DFT results

transition-state theory on optB88-vdW//r2SCAN+rVV10 run on amorphous Si3N4, surface groups: 4.3 NH2/nm² + 4.3 NH/nm², reaction N-H* + MoO2Cl2 → N-MoO2Cl* + HCl at a full inhibitor layer of benzotriazole (bound by benzotriazole + NH2* → C6H4N3* + NH3; 3.4 per nm²), 1.16 nm² cell, gas at 10 Pa (remark: not checked against measurements; a higher saddle may lie on the way; an unconfirmed saddle; its edge-sharing tetrahedra may be unusually reactive; one patch of a glass that a learned potential made; the slab has a lower form; with estimated vibrations) finished: log k (base 10, k in s⁻¹) for the surface reaction from the adsorbed state at 400 °C = 0.1
transition-state theory on HSE06-D3(BJ)//r2SCAN+rVV10 run on non-crystalline HfO2 with 6.7 surface OH groups per square nanometer, reaction [C5H7O2]* + Hf(OtBu)4 → OtBu* + [C5H7O2]Hf(OtBu)3* (Hf(OtBu)4 = tetrakis(tert-butoxo)hafnium) at a full inhibitor layer of acetylacetone (enol) (bound by Hacac + OH* → C5H7O2* + H2O; 3.3 per nm²), less one molecule per cell,, 1.19 nm² cell, gas at 10 Pa (remark: not checked against measurements; an unconfirmed saddle; crowded by its periodic images; one patch of a glass that a learned potential made; with estimated vibrations) finished: log k (base 10, k in s⁻¹) for the surface reaction from the adsorbed state at 250 °C = -9.3
transition-state theory on HSE06-D3(BJ)//r2SCAN+rVV10 run on amorphous SiO2 with 4.1 OH per nm², reaction O-[C4H12NSi]* + Hf(MeCp)2Me2 → O-Hf(MeCp)2Me* + [C4H12NSi]Me (Hf(MeCp)2Me2 = dimethylbis(methylcyclopentadienyl)hafnium) at a full inhibitor layer of bis(dimethylamino)dimethylsilane (bound by SiMe2(NMe2)2 + H* → SiC4H12N* + C2H7N; 2.1 per nm²), 1.45 nm² cell, gas at 10 Pa (remark: not checked against measurements; a higher saddle may lie on the way; from a constrained structure, not a true saddle; one patch of a glass that a learned potential made; the slab has a lower form; with estimated vibrations) finished: log k (base 10, k in s⁻¹) for the surface reaction from the adsorbed state at 250 °C = -15.9
transition-state theory on optB88-vdW//r2SCAN+rVV10 run on non-crystalline Al2O3 with 7.2 surface OH groups per square nanometer, reaction Mo(CO)6 → Mo(CO)5* + CO at a full inhibitor layer of pivalic acid (bound by tBuCOOH + OH* → C5H9O2* + H2O; 3.6 per nm²), 1.11 nm² cell, gas at 10 Pa (remark: not checked against measurements; from a constrained structure, not a true saddle; one patch of a glass that a learned potential made; the slab has a lower form; with estimated vibrations) finished: log k (base 10, k in s⁻¹) for the surface reaction from the adsorbed state at 250 °C = -45.9
transition-state theory on rev-vdW-DF2//r2SCAN+rVV10 run on clean (0001) surface of ruthenium, reaction [C6H15O3Si]* + RuCp2 → C5H5* + [C6H15O3Si]Ru(C5H5)* (RuCp2 = bis(cyclopentadienyl)ruthenium) at a full inhibitor layer of trimethoxy(propyl)silane (bound by Si(nPr)(OMe)3 → SiC6H15O3* + ½ H2; 1.9 per nm²), 1.57 nm² cell, gas at 10 Pa (remark: not checked against measurements; a structure isn't fully relaxed; from a constrained structure, not a true saddle; with estimated vibrations) finished: log k (base 10, k in s⁻¹) for the surface reaction from the adsorbed state at 250 °C = -30.7